First-principles data

| Compound | Symmetry | Case | Theory | ωE (stiffest axis, all other atoms clamped) [cm⁻¹] |
|---|---|---|---|---|
| β-Si3N4 | #176 | C atom occupying a N lattice site, charge 0, C3h symmetry, atom: the defect's C, with 3 Si as neighbours | PBEsol at r2SCAN's lattice | 904 |